| Formula | Space group | Case | Method | Remark | Result |
|---|---|---|---|---|---|
| Fe2SrO6 | No. 162 | - | mBJ | not the ground state; doubtful | hole mass (harmonic mean over directions) 1.806 m_e |
| ordered Na0.75Li0.25Cl0.5I0.5 | No. 5 | - | DFT (LDA) | doubtful: it includes the strain energy of another functional's geometry | energy of mixing from Li2ClI and Na2ClI in the I-42d structure -1.345 meV/atom |
| LaSrNO | No. 160 | - | r2SCAN+D3(BJ) | - | static dielectric constant 37.4 |
| Zr3Se4Te2 | No. 164 | - | rev-vdW-DF2 | - | volume 27.5 Å³ per atom |
| ordered Si0.5Ge0.5O2 | No. 109 | - | DFT (r2SCAN) | without LO-TO splitting | highest zone-center phonon 914 cm⁻¹ |
| Al4HgAs4S | No. 160 | - | r2SCAN+D3(BJ) | - | electron effective mass 0.17 electron masses |
| AlZnMgBa | No. 216 | at 1.5 GPa | DFT (LDA) | - | lowest optical phonon at the zone centre (negative if imaginary) 96.21 cm⁻¹ |
| Ga2In5P5As2 | No. 160 | at 1 GPa | DFT (r2SCAN) | - | volume 24.6 Å³ per atom |
| ordered Ge0.5Si2.5C | No. 82 | - | DFT-PBEsol | - | volume 14.6 Å³ per atom |
| CePtIn3 | I4mm | - | HSEsol | - | density of states within about 0.4 eV of the Fermi level 0.342 states/eV per atom; spin polarisation near the Fermi level -0.33 %; largest spin moment on one atom 1.008 μB |
| MgSn3Se2Te2 | No. 160 | - | DFT-PBEsol | - | volume 27.4 Å³ per atom |
| Ni3Nb | No. 223 | - | rev-vdW-DF2 | - | density of states within about 0.2 eV of the Fermi level 0.924 states/eV per atom |